Simulation summary

compound & space group & case & functional & isotropic ¹¹B hyperfine coupling constant [MHz] & dipolar hyperfine coupling T of ¹¹B (A∥ = a_iso + 2T) [MHz] & CQ(¹¹B) [MHz] & integrated spin magnetization in the atom's Voronoi volume [electrons] \\
\hline
h-boron nitride & P63/mmc, #194 & Be-on-B substitution, at the measured lattice, charge 0, spin 1/2, about C2v symmetry, nucleus: B with 3 N at 1.44 to 1.45 Å, 1.44 Å from the atom with the most spin, mean of 2 alike & PBEsol on HSE06 geometries & -7.46 & 1.22 & 3.49 & 0.001 \\